First-principles data

1. NiPbI₄ (C2/m, #12): rev-vdW-DF2 (remark: doubtful) effective mass of electrons 0.77 m_e
2. W3S5Te (Cm), sheet, 2 layers: PBE+D3(BJ) (remark: doubtful) effective mass of electrons 0.70 m_e